Relaxed structures from a DFT study of B substituting for Si at the metastable form of the coincidence interface of Si-terminated NiSi2(111) with N-terminated TiN(111)

They can include metastable forms and reference structures, such as a clean host or a free molecule. Learned potentials proposed many of the starting structures, and made any amorphous part.

A periodic cell (BN48Ni36Si71Ti36), relaxed in r2SCAN with the first 45 atoms held:
192
Lattice="9.52 3.2978 0 -7.616 6.5957 0 -0.0978 -0.2688 24.8727" pbc="T T T"
Ti 0.23 1.734 19.207
Ti 2.212 3.739 19.192
Ti -0.53 4.455 19.18
Ti 3.134 1.023 19.334
Ti -2.58 2.3 19.33
Ti -3.425 4.989 19.309
Ti -6.394 5.539 19.324
Ti 4.136 5.991 19.331
Ti 1.374 6.605 19.339
Ti 7.956 2.834 19.395
Ti 5.018 3.283 19.395
Ti -1.523 7.114 19.366
N 4.733 1.567 20.428
N 1.815 2.122 20.371
N -0.968 2.896 20.363
N 6.617 3.94 20.432
N 1.079 4.915 20.362
N 0.097 7.712 20.428
N 0.018 0.171 20.532
N 3.673 4.339 20.528
N -1.768 5.422 20.497
N -3.869 3.402 20.581
N -4.79 5.954 20.581
N 2.978 7.175 20.591
Si -5.063 4.414 21.464
Si 0.92 1.249 21.676
Si -1.271 4.122 21.666
Si 2.285 4.577 21.665
Si 6.45 4.294 22.107
Si 0.495 7.688 22.103
Si -3.096 7.839 22.106
Ni -3.22 3.271 22.644
Ni -4.995 6.576 22.648
Ni 2.54 6.683 22.647
Ni 0.652 3.313 22.863
Ni 8.339 3.252 22.881
Ni 4.474 3.402 22.885
Ni -1.339 6.583 22.905
Si -1.232 2.18 23.397
Si 2.574 2.246 23.407
Si 0.606 5.511 23.41
Si 6.363 2.216 23.459
Si -3.17 5.428 23.485
Si 4.391 5.565 23.486
Si 2.633 8.836 23.491
Si -3.116 3.574 0.082
Si -4.953 6.856 0.085
Si 2.64 6.923 0.085
Si 0.731 3.591 0.206
Si 4.506 3.635 0.222
Si 8.401 3.591 0.219
Si -1.203 6.84 0.237
Ni 2.644 2.44 0.938
Ni -1.217 2.503 0.934
Ni 6.44 2.497 0.935
Ni 0.757 5.821 0.948
Ni -3.107 5.742 0.994
Ni 4.51 5.827 0.994
Ni 2.676 9.083 1
Si 0.712 1.401 1.7
Si -1.165 4.692 1.703
Si 2.623 4.667 1.694
Si 6.419 4.703 1.716
Si -3.076 7.962 1.715
Si 0.739 8.003 1.727
Si -4.988 4.686 1.789
Si -1.208 2.499 3.268
Si 2.62 2.469 3.269
Si 6.423 2.502 3.282
Si -3.115 5.773 3.304
Si 0.716 5.808 3.278
Si 4.51 5.807 3.304
Si 2.629 9.08 3.311
Ni 0.691 1.401 4.027
Ni -1.186 4.702 4.035
Ni 2.603 4.662 4.016
Ni -5.005 4.687 4.138
Ni 6.418 4.702 4.058
Ni -3.088 7.975 4.054
Ni 0.702 8.005 4.075
Si 0.697 3.586 4.836
Si 4.516 3.588 4.815
Si -5.021 6.906 4.843
Si 2.596 6.86 4.837
Si -3.082 3.598 4.869
Si 8.318 3.609 4.859
Si -1.194 6.886 4.861
Si 0.674 1.403 6.402
Si -1.204 4.699 6.404
Si 2.587 4.659 6.378
Si 6.417 4.707 6.419
Si -3.107 7.99 6.406
Si 0.685 7.99 6.433
Si -5.025 4.686 6.456
Ni 0.674 3.589 7.132
Ni 4.512 3.593 7.099
Ni 2.579 6.825 7.121
Ni -5.036 6.918 7.135
Ni -3.085 3.611 7.184
Ni 8.304 3.612 7.175
Ni -1.209 6.88 7.185
Si 4.509 5.772 7.928
Si 2.587 9.035 7.92
Si 2.605 2.542 7.983
Si 6.395 2.507 7.958
Si -3.145 5.824 7.957
Si 0.677 5.759 8.016
Si -1.199 2.49 8.101
Si -5.136 7.032 9.548
Si 0.594 3.615 9.57
Si 4.547 3.658 9.584
Si -3.178 3.763 9.616
Si 2.522 6.737 9.559
Si -1.348 6.895 9.629
Si 8.274 3.54 9.656
Ni 0.581 1.413 10.186
Ni 6.387 2.462 10.185
Ni 2.639 2.734 10.242
Ni -3.349 5.924 10.195
Ni 4.546 5.868 10.171
Ni 2.604 8.874 10.158
Ni 0.502 5.763 10.27
Ni -1.442 2.623 10.413
B -5.073 4.655 10.431
Si 4.485 1.552 11.227
Si 6.464 4.443 11.335
Si -1.531 4.952 11.294
Si 0.465 7.858 11.251
Si 2.244 3.853 12.189
Si -6.214 5.531 12.247
Si 0.276 1.686 12.266
Si 4.216 6.114 12.278
N 4.7 1.643 12.996
N -1.831 5.383 12.998
N 0.137 7.743 13.005
N 0.18 0.072 13.091
N 1.809 2.301 13.109
N 6.631 3.943 13.059
N 3.699 4.528 13.056
N 1.091 4.872 13.123
N 3.018 7.231 13.068
N -0.854 2.645 13.208
N -3.917 3.253 13.241
N -4.848 6.042 13.212
Ti 6.353 2.173 14.138
Ti -0.259 6.047 14.104
Ti -3.154 6.566 14.111
Ti -2.232 3.783 14.176
Ti -1.345 1.063 14.334
Ti 3.545 2.714 14.327
Ti 1.566 8.279 14.338
Ti 0.605 3.356 14.409
Ti 5.407 4.882 14.363
Ti 2.515 5.555 14.432
Ti 1.653 0.611 14.465
Ti -5.016 4.433 14.483
N -1.556 7.141 15.426
N 7.917 2.743 15.54
N 5.092 3.259 15.543
N -0.645 4.434 15.506
N -3.429 4.955 15.532
N 1.257 6.642 15.542
N 3.252 1.091 15.551
N 0.309 1.657 15.596
N -2.549 2.188 15.552
N 2.254 3.858 15.573
N -6.345 5.527 15.617
N 4.127 6.046 15.625
Ti -1.898 5.508 16.718
Ti 0.014 0.003 16.829
Ti 4.778 1.637 16.784
Ti 1.935 2.212 16.808
Ti -0.957 2.744 16.785
Ti -3.812 3.287 16.823
Ti 6.649 3.832 16.823
Ti 3.827 4.417 16.829
Ti 0.962 4.991 16.779
Ti -4.712 6.057 16.818
Ti 0.031 7.713 16.783
Ti 2.868 7.191 16.85
N 1.585 0.551 18.033
N -1.322 1.117 18.048
N 3.535 2.701 18.046
N 0.637 3.316 17.961
N -2.215 3.889 18.008
N 2.566 5.505 18.032
N -0.282 6.101 18.027
N 6.357 2.199 18.107
N -5.061 4.413 18.075
N 5.396 4.932 18.083
N -3.127 6.601 18.06
N 1.576 8.275 18.083

A periodic cell (BN48Ni36Si71Ti36), relaxed in r2SCAN with the first 45 atoms held:
192
Lattice="9.52 3.2978 0 -7.616 6.5957 0 -0.0978 -0.2688 24.8727" pbc="T T T"
Ti 0.23 1.734 19.207
Ti 2.212 3.739 19.192
Ti -0.53 4.455 19.18
Ti 3.134 1.023 19.334
Ti -2.58 2.3 19.33
Ti -3.425 4.989 19.309
Ti -6.394 5.539 19.324
Ti 4.136 5.991 19.331
Ti 1.374 6.605 19.339
Ti 7.956 2.834 19.395
Ti 5.018 3.283 19.395
Ti -1.523 7.114 19.366
N 4.733 1.567 20.428
N 1.815 2.122 20.371
N -0.968 2.896 20.363
N 6.617 3.94 20.432
N 1.079 4.915 20.362
N 0.097 7.712 20.428
N 0.018 0.171 20.532
N 3.673 4.339 20.528
N -1.768 5.422 20.497
N -3.869 3.402 20.581
N -4.79 5.954 20.581
N 2.978 7.175 20.591
Si -5.063 4.414 21.464
Si 0.92 1.249 21.676
Si -1.271 4.122 21.666
Si 2.285 4.577 21.665
Si 6.45 4.294 22.107
Si 0.495 7.688 22.103
Si -3.096 7.839 22.106
Ni -3.22 3.271 22.644
Ni -4.995 6.576 22.648
Ni 2.54 6.683 22.647
Ni 0.652 3.313 22.863
Ni 8.339 3.252 22.881
Ni 4.474 3.402 22.885
Ni -1.339 6.583 22.905
Si -1.232 2.18 23.397
Si 2.574 2.246 23.407
Si 0.606 5.511 23.41
Si 6.363 2.216 23.459
Si -3.17 5.428 23.485
Si 4.391 5.565 23.486
Si 2.633 8.836 23.491
Si -3.103 3.607 0.075
Si -4.942 6.892 0.078
Si 2.653 6.958 0.079
Si 0.746 3.633 0.2
Si 8.411 3.632 0.213
Si 4.516 3.677 0.216
Si -1.19 6.881 0.231
Ni -1.199 2.549 0.918
Ni 2.656 2.483 0.929
Ni 6.448 2.541 0.92
Ni 0.773 5.866 0.934
Ni -3.092 5.785 0.982
Ni 4.525 5.875 0.979
Ni 2.691 9.129 0.984
Si 0.727 1.447 1.684
Si -1.148 4.741 1.685
Si 2.64 4.717 1.675
Si 6.436 4.753 1.69
Si -3.064 8.009 1.7
Si 0.754 8.054 1.698
Si -4.974 4.738 1.772
Si -1.18 2.583 3.246
Si 2.642 2.545 3.253
Si 6.44 2.578 3.257
Si -3.091 5.849 3.287
Si 0.748 5.89 3.257
Si 4.538 5.887 3.283
Si 2.655 9.16 3.286
Ni 0.712 1.481 4.003
Ni 2.638 4.745 3.99
Ni -1.15 4.791 4.011
Ni 6.449 4.786 4.014
Ni -3.07 8.051 4.033
Ni 0.725 8.097 4.027
Ni -4.981 4.772 4.116
Si -3.051 3.686 4.821
Si 0.734 3.672 4.799
Si 4.554 3.673 4.782
Si 8.34 3.696 4.832
Si -5.004 6.992 4.827
Si -1.16 6.986 4.825
Si 2.613 6.957 4.797
Si 2.641 4.777 6.338
Si 0.707 1.513 6.369
Si -4.996 4.8 6.431
Si -1.153 4.823 6.362
Si 6.457 4.822 6.365
Si -3.076 8.1 6.378
Si 0.719 8.127 6.379
Ni -3.028 3.722 7.115
Ni 0.736 3.706 7.087
Ni 4.573 3.709 7.059
Ni 8.33 3.737 7.145
Ni -5.017 7.032 7.12
Ni -1.158 7.021 7.139
Ni 2.589 6.953 7.072
Si 4.543 5.901 7.837
Si 2.689 2.688 7.948
Si -3.086 5.939 7.883
Si 2.587 9.16 7.94
Si -1.134 2.625 8.047
Si 6.431 2.648 7.979
Si 0.695 5.877 7.971
Si 0.797 3.73 9.471
Si -3.062 3.819 9.519
Si 2.432 6.868 9.499
Si -1.267 7.095 9.546
Si -5.115 7.21 9.494
Si 8.247 3.836 9.601
Si 4.594 3.862 9.569
Ni 4.481 6.073 10.033
Ni -3.221 6.158 10.101
Ni 0.616 1.537 10.196
Ni 2.735 2.815 10.215
Ni 0.458 5.831 10.239
Ni 2.397 9.002 10.193
Ni 6.445 2.655 10.253
Ni -1.198 2.985 10.336
Si -5.011 4.917 10.472
Si 4.523 1.666 11.236
Si -1.57 5.113 11.283
Si 0.481 7.902 11.28
B 6.579 3.463 11.884
Si 2.253 3.823 12.183
Si 4.232 6.081 12.219
Si 0.266 1.69 12.275
Si -6.322 5.544 12.325
N 4.705 1.636 13.018
N 3.714 4.514 13.03
N -1.854 5.398 13.008
N 0.133 7.724 13.034
N 0.144 0.08 13.133
N 1.804 2.289 13.115
N 1.094 4.853 13.107
N 3.003 7.209 13.072
N -0.878 2.631 13.204
N -3.918 3.219 13.221
N 6.671 3.851 13.153
N -4.882 6.032 13.232
Ti -2.235 3.762 14.148
Ti -0.26 6.021 14.108
Ti -3.178 6.554 14.12
Ti 6.347 2.103 14.246
Ti 3.547 2.704 14.336
Ti -1.298 1.06 14.405
Ti 0.606 3.356 14.409
Ti 5.385 4.889 14.382
Ti 2.521 5.547 14.409
Ti 1.546 8.25 14.381
Ti 1.652 0.611 14.481
Ti -5.02 4.415 14.468
N -0.653 4.422 15.503
N -3.436 4.94 15.528
N -1.565 7.111 15.458
N 3.25 1.083 15.563
N 0.311 1.654 15.608
N -2.555 2.184 15.557
N 7.913 2.73 15.578
N 5.089 3.251 15.561
N 2.252 3.851 15.571
N -6.345 5.514 15.627
N 4.125 6.033 15.619
N 1.255 6.621 15.551
Ti -1.9 5.504 16.713
Ti 0.011 -0.01 16.844
Ti 4.768 1.63 16.801
Ti 1.926 2.202 16.81
Ti -0.967 2.745 16.786
Ti -3.81 3.277 16.818
Ti 6.646 3.825 16.839
Ti 3.823 4.404 16.831
Ti 0.962 4.984 16.776
Ti -4.716 6.048 16.824
Ti 2.877 7.169 16.85
Ti 0.036 7.703 16.809
N 1.585 0.545 18.039
N 0.634 3.315 17.962
N -2.219 3.886 18.011
N 2.565 5.497 18.034
N -0.283 6.093 18.032
N -1.323 1.115 18.054
N 6.356 2.193 18.114
N 3.529 2.696 18.052
N -5.06 4.407 18.076
N 5.392 4.929 18.085
N -3.129 6.594 18.065
N 1.582 8.266 18.089

A periodic cell (BN48Ni36Si71Ti36), relaxed in r2SCAN with the first 45 atoms held:
192
Lattice="9.52 3.2978 0 -7.616 6.5957 0 -0.0978 -0.2688 24.8727" pbc="T T T"
Ti 0.23 1.734 19.207
Ti 2.212 3.739 19.192
Ti -0.53 4.455 19.18
Ti 3.134 1.023 19.334
Ti -2.58 2.3 19.33
Ti -3.425 4.989 19.309
Ti -6.394 5.539 19.324
Ti 4.136 5.991 19.331
Ti 1.374 6.605 19.339
Ti 7.956 2.834 19.395
Ti 5.018 3.283 19.395
Ti -1.523 7.114 19.366
N 4.733 1.567 20.428
N 1.815 2.122 20.371
N -0.968 2.896 20.363
N 6.617 3.94 20.432
N 1.079 4.915 20.362
N 0.097 7.712 20.428
N 0.018 0.171 20.532
N 3.673 4.339 20.528
N -1.768 5.422 20.497
N -3.869 3.402 20.581
N -4.79 5.954 20.581
N 2.978 7.175 20.591
Si -5.063 4.414 21.464
Si 0.92 1.249 21.676
Si -1.271 4.122 21.666
Si 2.285 4.577 21.665
Si 6.45 4.294 22.107
Si 0.495 7.688 22.103
Si -3.096 7.839 22.106
Ni -3.22 3.271 22.644
Ni -4.995 6.576 22.648
Ni 2.54 6.683 22.647
Ni 0.652 3.313 22.863
Ni 8.339 3.252 22.881
Ni 4.474 3.402 22.885
Ni -1.339 6.583 22.905
Si -1.232 2.18 23.397
Si 2.574 2.246 23.407
Si 0.606 5.511 23.41
Si 6.363 2.216 23.459
Si -3.17 5.428 23.485
Si 4.391 5.565 23.486
Si 2.633 8.836 23.491
Si -3.076 3.555 0.077
Si -4.913 6.837 0.08
Si 2.677 6.906 0.08
Si 0.778 3.564 0.202
Si 4.55 3.614 0.218
Si 8.443 3.568 0.216
Si -1.158 6.818 0.231
Ni 2.695 2.416 0.936
Ni -1.168 2.477 0.922
Ni 6.486 2.469 0.927
Ni 0.808 5.794 0.929
Ni -3.058 5.719 0.988
Ni 4.556 5.807 0.986
Ni 2.726 9.061 0.986
Si 0.767 1.373 1.689
Si 2.675 4.643 1.685
Si -1.111 4.664 1.683
Si 6.471 4.675 1.698
Si -3.025 7.935 1.712
Si 0.795 7.974 1.705
Si -4.936 4.663 1.776
Si 2.708 2.425 3.262
Si -1.123 2.453 3.25
Si 6.507 2.455 3.268
Si -3.032 5.733 3.292
Si 0.804 5.762 3.253
Si 4.59 5.767 3.289
Si 2.715 9.04 3.292
Ni 0.781 1.354 4.017
Ni 2.691 4.618 4.004
Ni -1.093 4.655 4.001
Ni 6.503 4.655 4.029
Ni 0.802 7.954 4.04
Ni -4.921 4.649 4.123
Ni -2.997 7.93 4.056
Si 0.79 3.538 4.813
Si 4.608 3.544 4.804
Si -2.992 3.552 4.822
Si 8.408 3.552 4.825
Si -1.086 6.837 4.826
Si 2.691 6.814 4.821
Si -4.927 6.86 4.839
Si 0.796 1.331 6.381
Si -4.907 4.637 6.436
Si -1.076 4.636 6.351
Si 2.707 4.591 6.358
Si 6.532 4.637 6.376
Si -2.973 7.93 6.399
Si 0.825 7.927 6.388
Ni 0.786 3.516 7.11
Ni 4.636 3.533 7.096
Ni 8.416 3.535 7.134
Ni -2.963 3.552 7.114
Ni -1.044 6.81 7.132
Ni 2.715 6.759 7.114
Ni -4.908 6.862 7.144
Si 6.523 2.419 7.944
Si 4.664 5.715 7.922
Si -2.973 5.768 7.906
Si 2.703 8.981 7.909
Si -1.082 2.405 8.017
Si 2.72 2.498 7.974
Si 0.806 5.667 8.013
Si 0.717 3.488 9.527
Si -2.883 3.611 9.46
Si 2.721 6.627 9.5
Si -4.896 7.014 9.537
Si 8.4 3.448 9.605
Si 4.687 3.569 9.562
Si -1.045 6.783 9.558
Ni 2.627 8.775 10.146
Ni 0.793 1.274 10.229
Ni 6.51 2.364 10.164
Ni 2.783 2.662 10.238
Ni 4.784 5.737 10.186
Ni -3.02 5.877 10.17
Ni -1.267 2.359 10.311
Ni 0.823 5.652 10.271
Si -4.837 4.651 10.559
Si 4.613 1.545 11.24
Si 6.547 4.343 11.312
Si 0.547 7.779 11.258
B -2.329 5.568 11.838
Si 2.234 3.872 12.161
Si 0.235 1.701 12.251
Si -6.283 5.555 12.298
Si 4.232 6.11 12.284
N 4.701 1.64 13.016
N 3.69 4.537 13.042
N 0.137 7.72 13.002
N 0.144 0.086 13.097
N 1.784 2.322 13.078
N 6.635 3.93 13.059
N 1.071 4.896 13.1
N -1.898 5.452 13.088
N 3.006 7.222 13.085
N -0.886 2.664 13.192
N -4.884 6.052 13.242
N -3.918 3.263 13.264
Ti 6.344 2.173 14.145
Ti -0.245 6.07 14.137
Ti -2.25 3.755 14.206
Ti -3.227 6.629 14.226
Ti -1.351 1.064 14.336
Ti 3.529 2.733 14.316
Ti 0.591 3.376 14.392
Ti 5.404 4.88 14.364
Ti 2.51 5.559 14.425
Ti 1.544 8.276 14.36
Ti 1.629 0.633 14.469
Ti -5.035 4.441 14.499
N 7.905 2.748 15.549
N 5.081 3.263 15.544
N -0.661 4.439 15.506
N 1.247 6.644 15.548
N -1.565 7.153 15.458
N 3.226 1.112 15.572
N 0.293 1.671 15.594
N -2.56 2.192 15.557
N 2.239 3.867 15.565
N -3.447 4.957 15.556
N -6.36 5.538 15.627
N 4.117 6.048 15.628
Ti -1.906 5.508 16.735
Ti 0.003 0.012 16.836
Ti 4.771 1.645 16.793
Ti 1.933 2.214 16.796
Ti -0.964 2.753 16.783
Ti -3.825 3.295 16.831
Ti 6.645 3.844 16.822
Ti 3.816 4.422 16.828
Ti 0.949 4.994 16.774
Ti -4.728 6.062 16.83
Ti 0.018 7.72 16.798
Ti 2.85 7.189 16.851
N 1.577 0.557 18.038
N 3.529 2.706 18.049
N 0.634 3.317 17.96
N -2.221 3.889 18.014
N 2.561 5.505 18.033
N -0.286 6.103 18.031
N -1.327 1.121 18.05
N 6.351 2.205 18.109
N -5.071 4.415 18.078
N 5.388 4.933 18.083
N -3.134 6.605 18.063
N 1.571 8.281 18.086

A periodic cell (BN48Ni36Si71Ti36), relaxed in r2SCAN with the first 45 atoms held:
192
Lattice="9.52 3.2978 0 -7.616 6.5957 0 -0.0978 -0.2688 24.8727" pbc="T T T"
Ti 0.23 1.734 19.207
Ti 2.212 3.739 19.192
Ti -0.53 4.455 19.18
Ti 3.134 1.023 19.334
Ti -2.58 2.3 19.33
Ti -3.425 4.989 19.309
Ti -6.394 5.539 19.324
Ti 4.136 5.991 19.331
Ti 1.374 6.605 19.339
Ti 7.956 2.834 19.395
Ti 5.018 3.283 19.395
Ti -1.523 7.114 19.366
N 4.733 1.567 20.428
N 1.815 2.122 20.371
N -0.968 2.896 20.363
N 6.617 3.94 20.432
N 1.079 4.915 20.362
N 0.097 7.712 20.428
N 0.018 0.171 20.532
N 3.673 4.339 20.528
N -1.768 5.422 20.497
N -3.869 3.402 20.581
N -4.79 5.954 20.581
N 2.978 7.175 20.591
Si -5.063 4.414 21.464
Si 0.92 1.249 21.676
Si -1.271 4.122 21.666
Si 2.285 4.577 21.665
Si 6.45 4.294 22.107
Si 0.495 7.688 22.103
Si -3.096 7.839 22.106
Ni -3.22 3.271 22.644
Ni -4.995 6.576 22.648
Ni 2.54 6.683 22.647
Ni 0.652 3.313 22.863
Ni 8.339 3.252 22.881
Ni 4.474 3.402 22.885
Ni -1.339 6.583 22.905
Si -1.232 2.18 23.397
Si 2.574 2.246 23.407
Si 0.606 5.511 23.41
Si 6.363 2.216 23.459
Si -3.17 5.428 23.485
Si 4.391 5.565 23.486
Si 2.633 8.836 23.491
Si -3.109 3.584 0.08
Si -4.944 6.872 0.082
Si 2.647 6.937 0.083
Si 0.74 3.607 0.204
Si 8.408 3.604 0.218
Si 4.514 3.65 0.222
Si -1.196 6.853 0.235
Ni -1.205 2.517 0.928
Ni 2.652 2.458 0.94
Ni 6.448 2.508 0.934
Ni 0.767 5.839 0.943
Ni -3.101 5.755 0.992
Ni 4.517 5.845 0.992
Ni 2.689 9.103 0.994
Si 0.723 1.418 1.7
Si -1.154 4.708 1.692
Si 2.632 4.688 1.695
Si 6.429 4.719 1.703
Si -3.07 7.977 1.712
Si 0.755 8.022 1.719
Si -4.981 4.705 1.79
Si -1.191 2.526 3.259
Si 2.635 2.501 3.269
Si 6.439 2.525 3.277
Si -3.104 5.799 3.299
Si 0.733 5.841 3.272
Si 4.523 5.836 3.3
Si 2.651 9.114 3.302
Ni 0.709 1.434 4.03
Ni -1.168 4.732 4.016
Ni 2.616 4.701 4.021
Ni 6.433 4.728 4.035
Ni -4.991 4.716 4.143
Ni -3.078 7.999 4.051
Ni 0.732 8.041 4.064
Si -3.063 3.624 4.842
Si 0.713 3.621 4.834
Si 4.532 3.62 4.796
Si -1.166 6.922 4.83
Si 8.333 3.644 4.854
Si -5.01 6.934 4.852
Si 2.613 6.899 4.856
Si 0.693 1.445 6.405
Si -1.176 4.744 6.375
Si 2.606 4.713 6.382
Si 6.432 4.744 6.39
Si -3.089 8.029 6.396
Si 0.724 8.048 6.421
Si -5.007 4.731 6.463
Ni -3.053 3.644 7.144
Ni 0.691 3.64 7.131
Ni 4.532 3.635 7.071
Ni -1.159 6.931 7.134
Ni 8.315 3.666 7.173
Ni 2.603 6.885 7.162
Ni -5.025 6.956 7.159
Si 6.411 2.549 7.944
Si 4.54 5.811 7.919
Si -3.091 5.87 7.883
Si 2.626 2.596 7.971
Si 0.694 5.803 8.028
Si 2.592 9.101 7.967
Si -1.17 2.534 8.104
Si 4.549 3.672 9.531
Si -3.073 3.783 9.519
Si 0.621 3.656 9.566
Si 2.521 6.774 9.599
Si -1.255 6.958 9.562
Si -5.119 7.109 9.593
Si 8.231 3.641 9.656
Ni -3.218 6.029 10.099
Ni 0.581 1.463 10.179
Ni 6.377 2.508 10.173
Ni 2.652 2.774 10.231
Ni 4.621 5.842 10.161
Ni 2.439 8.947 10.194
Ni 0.52 5.786 10.289
Ni -1.423 2.666 10.44
Si -5.043 4.797 10.597
Si 4.507 1.58 11.226
Si -1.519 5.012 11.297
Si 0.438 7.902 11.252
Si 6.451 4.459 11.354
Si 2.241 3.827 12.194
Si 0.251 1.634 12.277
Si 4.257 6.034 12.282
B -5.682 5.103 12.453
N 4.693 1.629 13.003
N -1.837 5.394 13.008
N 0.128 7.744 12.997
N 1.794 2.28 13.101
N 6.613 3.944 13.074
N 3.701 4.498 13.071
N 1.102 4.872 13.12
N 3.096 7.234 13.064
N 0.041 0.147 13.186
N -0.869 2.672 13.197
N -4.865 5.966 13.248
N -3.901 3.224 13.272
Ti 6.346 2.18 14.143
Ti -0.25 6.06 14.11
Ti -3.154 6.562 14.129
Ti -2.225 3.783 14.171
Ti 1.598 8.339 14.239
Ti -1.351 1.073 14.343
Ti 3.529 2.686 14.333
Ti 1.615 0.575 14.408
Ti 0.596 3.354 14.4
Ti 5.407 4.871 14.398
Ti 2.519 5.544 14.438
Ti -5.008 4.39 14.551
N -1.559 7.134 15.426
N 3.228 1.076 15.541
N 7.921 2.738 15.524
N -0.643 4.436 15.508
N 1.266 6.651 15.518
N 0.311 1.662 15.602
N -2.559 2.197 15.576
N 5.086 3.243 15.552
N 2.252 3.855 15.569
N -3.423 4.948 15.559
N -6.356 5.52 15.611
N 4.125 6.027 15.652
Ti -1.897 5.504 16.727
Ti 0.008 -0.004 16.816
Ti 4.778 1.628 16.785
Ti 1.931 2.21 16.803
Ti -0.963 2.748 16.795
Ti -3.813 3.284 16.849
Ti 6.646 3.828 16.839
Ti 3.827 4.41 16.837
Ti 0.962 4.98 16.78
Ti -4.723 6.065 16.82
Ti 0.033 7.705 16.769
Ti 2.853 7.185 16.851
N 1.579 0.551 18.031
N -1.321 1.114 18.049
N 3.531 2.694 18.047
N 0.637 3.313 17.961
N -2.215 3.889 18.017
N 2.563 5.502 18.035
N -0.28 6.1 18.023
N 6.357 2.194 18.105
N -5.069 4.416 18.081
N 5.393 4.926 18.093
N -3.13 6.599 18.062
N 1.573 8.277 18.081
